Task: estimate the PBEsol ΔSCF on r2SCAN+rVV10 geometries result for a C atom (bonded to 3 H and N; one of 8 alike) of intact adsorbed Hf(NMe2)4 on clean W(110) (at a coverage of 0.88/nm²) (remark: its lab check passed, but had no case like this; at best metastable, as a reacted form is lower; the hole is probably overscreened in this small cell; a charge-transfer final state, so the main line may lie higher).
Answer: binding energy Eb of the carbon 1s level with respect to the Fermi energy after calibration to one experimental line 286.38 eV

Task: estimate the r2SCAN ΔSCF on r2SCAN+rVV10 geometries result for a C atom (bonded to 2 H and 2 C; one of 2 alike) of intact adsorbed tricarbonyl(1,3-cyclohexadiene)ruthenium on clean Mo(110) (at a coverage of 0.89/nm²) (remark: its lab check passed, but had no case like this; a charge-transfer final state, so the main line may lie higher).
Answer: binding energy Eb of the carbon 1s level with respect to the Fermi energy after calibration to one experimental line 284.75 eV

Q: What does r2SCAN ΔSCF on r2SCAN+rVV10 geometries give for a C atom (bonded to H and 2 O) of intact adsorbed HCOOH on clean Ru(0001) (at a coverage of 0.99/nm²) (remark: at best metastable, as a reacted form is lower)?
A: The binding energy Eb of the carbon 1s level with respect to the Fermi energy after calibration to one experimental line is 287.43 eV.

Q: What does r2SCAN ΔSCF on r2SCAN+rVV10 geometries give for a C atom (in C6H18HfN3; bonded to 3 H and N; one of 2 alike) of the adsorbed product of the step O-Hf(NEtMe)3* + NH3 → O-Hf(NH2)(NEtMe)2* + HNEtMe (earlier: Hf(NEtMe)4 binds at O-H and loses NEtMe as HNEtMe) on silanol-terminated SiO2 (α-cristobalite, (101) face) with 4.9 single ≡Si–OH sites per nm² (at a coverage of 0.61/nm²) (remark: its lab check passed, but had no case like this; the product may have lower forms)?
A: The BE(C 1s) relative to E_vac of the surface prior to adsorption (single-line experimental calibration) is 290.75 eV.

Q: What does r2SCAN ΔSCF on r2SCAN+rVV10 geometries give for a C atom (in C4H9O; bonded to 2 H, O and C) of reacted butanal (turned into C4H9O (with H from the slab, on Si)) on (2×1)-reconstructed Si(100) surface with each dimer atom capped by one H (at a coverage of 0.85/nm²) (remark: other products may be lower)?
A: The BE(C 1s) relative to E_vac of the surface prior to adsorption (single-line experimental calibration) is 290.71 eV.

Q: What does PBEsol ΔSCF on r2SCAN+rVV10 geometries give for a C atom (in C14H17Ru; bonded to H, 2 C and Ru; one of 7 alike) of the adsorbed product of the step Ru(EtCp)2 → C14H17Ru* + H* (Ru(EtCp)2 dissociates at a C-H bond of an ethyl's CH3) on clean Ir(111) (at a coverage of 0.98/nm²) (remark: its lab check passed, but had no case like this; the product may have lower forms; a charge-transfer final state, so the main line may lie higher)?
A: The binding energy Eb of the carbon 1s level with respect to the Fermi energy after calibration to one experimental line is 284.76 eV.

Task: estimate the RPBE ΔSCF on r2SCAN+rVV10 geometries result for a C atom (bonded to H, 2 C and Mg; one of 3 alike) of intact adsorbed MgCp2 on CoSi2(111) (bare, Si-Co-Si termination) (at a coverage of 0.91/nm²) (remark: its lab check passed, but had no case like this; partly dissociated, with a bond stretched by over 18%).
Answer: binding energy Eb of the carbon 1s level with respect to the Fermi energy after calibration to one experimental line 284.53 eV

Task: estimate the r2SCAN ΔSCF on r2SCAN+rVV10 geometries result for a C atom (in C5H15N2Si; bonded to 3 H and N; one of 4 alike) of the adsorbed product of the step N-H* + SiMe2(NMe2)2 → N-SiMe(NMe2)2* + CH4 on β-Si3N4(0001) surface with 6.0 NH2 and 6.0 NH groups per nm² (at a coverage of 0.67/nm²) (remark: its lab check passed, but had no case like this; the product may have lower forms).
Answer: BE(C 1s) relative to E_vac of the surface prior to adsorption (single-line experimental calibration) 289.83 eV

Task: estimate the HSE06 ΔSCF on r2SCAN+rVV10 geometries result for a C atom (bonded to 2 H and 2 C; C-C 1.53 Å; one of 2 alike) of gaseous cyclohexene (isolated molecule).
Answer: C 1s ionization potential (IP, relative to vacuum, aligned to one experimental line) 290.45 eV and ΔBE(C 1s) vs. gas-phase CH4 (reference C bonded to 4 H) -0.39 eV

Task: estimate the RPBE ΔSCF on r2SCAN+rVV10 geometries result for a C atom (bonded to 3 H and Si; one of 2 alike) of intact adsorbed SiMe2(NMe2)2 on clean RuAl(110) (at a coverage of 1.00/nm²) (remark: its lab check passed, but had no case like this; the hole is probably overscreened in this small cell).
Answer: binding energy Eb of the carbon 1s level with respect to the Fermi energy after calibration to one experimental line 284.53 eV

Q: What does r2SCAN ΔSCF on r2SCAN+rVV10 geometries give for a C atom (bonded to 3 H and C; one of 2 alike) of intact adsorbed acetylacetone (enol) on bare GaAs(110) (coverage 0.74 per nm²) (remark: its lab check passed, but had no case like this)?
A: The BE(C 1s) relative to E_vac of the surface prior to adsorption (single-line experimental calibration) is 290.44 eV.

Task: estimate the PBEsol ΔSCF on r2SCAN+rVV10 geometries result for a C atom (bonded to 2 H and 2 C; one of 2 alike) of intact adsorbed BuSH on clean TiN(100) (at a coverage of 0.86/nm²) (remark: its lab check passed, but had no case like this; the hole is probably overscreened in this small cell).
Answer: binding energy Eb of the carbon 1s level with respect to the Fermi energy after calibration to one experimental line 286.38 eV

Q: What does PBEsol ΔSCF on r2SCAN+rVV10 geometries give for a C atom (bonded to 4 F) of intact adsorbed CF4 on bare alpha-Al2O3 (0001) (at a coverage of 0.73/nm²) (remark: its lab check passed, but had no case like this; less sure, as electrons probably drifted into a level that the hole pulls down)?
A: The BE(C 1s) relative to E_vac of the surface prior to adsorption (single-line experimental calibration) is 301.07 eV.

Q: What does r2SCAN ΔSCF on r2SCAN+rVV10 geometries give for a C atom (bonded to 3 H and Ga, and to Ti of the surface; one of 2 alike) of intact adsorbed GaMe3 on clean C54 TiSi2(001) surface (at a coverage of 0.64/nm²) (remark: its lab check passed, but had no case like this; the thin slab distorts; the surface is metastable, as it has a lower form; at best metastable, as a reacted form is lower)?
A: The binding energy Eb of the carbon 1s level with respect to the Fermi energy after calibration to one experimental line is 284.00 eV.

Q: What does r2SCAN ΔSCF on r2SCAN+rVV10 geometries give for a C atom (in C2H5S; bonded to 2 H, C and S) of the adsorbed product of the step OH* + EtSH → SEt* + H2O on hydroxylated bixbyite Y2O3(111), with 3.1 bridging OH per nm² (coverage 0.52 per nm²) (remark: its lab check passed, but had no case like this; the product may have lower forms)?
A: The BE(C 1s) relative to E_vac of the surface prior to adsorption (single-line experimental calibration) is 289.67 eV.

Q: What does PBEsol ΔSCF on r2SCAN+rVV10 geometries give for a C atom (bonded to 3 H and N; one of 2 alike) of intact adsorbed HNMe2 on hydroxylated m-HfO2(-111) slab with 2.3 singly coordinated and 2.3 bridge-bonded OH groups per nm² of surface (at a coverage of 0.76/nm²) (remark: its lab check passed, but had no case like this)?
A: The BE(C 1s) relative to E_vac of the surface prior to adsorption (single-line experimental calibration) is 290.55 eV.

Q: What does RPBE ΔSCF on r2SCAN+rVV10 geometries give for a C atom (bonded to 3 H and C; C-C 1.53 Å; one of 2 alike) of gaseous N,N'-diisopropylacetamidine (HiPr-amd) (gas phase, single molecule)?
A: The C 1s ionization potential (IP, relative to vacuum, aligned to one experimental line) is 290.06 eV and the ΔBE(C 1s) vs. gas-phase CH4 (reference C bonded to 4 H) is -0.78 eV.

Task: estimate the HSE06 ΔSCF on r2SCAN+rVV10 geometries result for a C atom (bonded to 3 H and C; one of 2 alike) of gaseous 3-hexyne (gas phase, single molecule).
Answer: C 1s ionization potential (IP, relative to vacuum, aligned to one experimental line) 290.61 eV and ΔBE(C 1s) vs. gas-phase CH4 (reference C bonded to 4 H) -0.23 eV